formula  space group  method  calculated bandgap [eV]
Sr2ZrVO6  P-1  HSE06  2.55
Sc2Sr3O5Se  #123  HSE06  4.22
Ba4AsOTe  #63  HSE06  0.00
BeAl2Se4  I-4  HSE06  3.33
U2MnK2Se6  #12  r²SCAN+rVV10  0.00
Cu2AgFrSe2  #12  r²SCAN+rVV10  1.76
MgZrNi2Sb2  I-42d  HSE06  0.41
C10H6N12O8  #14  r²SCAN+rVV10  3.70
vacancy-ordered double perovskite rubidium hexabromoplatinate(IV)  -  r²SCAN+rVV10  1.30
Ba4SnTe5  I4  HSE06  2.29
AuCuNa2Te2  #187  HSE06  0.16
Ra3Sb2S8  #164  HSE06  2.47